First-principles data

We ran MACE-MPA-0 (machine-learned potential) on Ta2TiSi3C6 (space group P3m1) (+2.4% shear strain between [0001] and [11-20]) and found that its energy relative to the unstrained cell is 1.135 meV/atom and its shear stress is 1.247 GPa.
When NiAs-type IrSn (+0.5% biaxial strain in the (11-20) plane) is calculated with MACE-MPA-0 (machine-learned potential), the energy relative to the unstrained cell is 0.643 meV/atom and the mean in-plane stress, positive in tension is 1.024 GPa.
We ran r2SCAN on Sr2CaO3 (space group P-3m1) (+1% biaxial strain in the (0001) plane) and found that its energy relative to the unstrained cell is 1.780 meV/atom and its mean in-plane stress, positive in tension is 1.949 GPa.
When Au2AgNiIn2 (space group C2) (+3% biaxial strain in the (010) plane) is calculated with PET-OMat-S (machine-learned potential), the energy relative to the unstrained cell is 9.835 meV/atom and the mean in-plane stress, positive in tension is 2.543 GPa.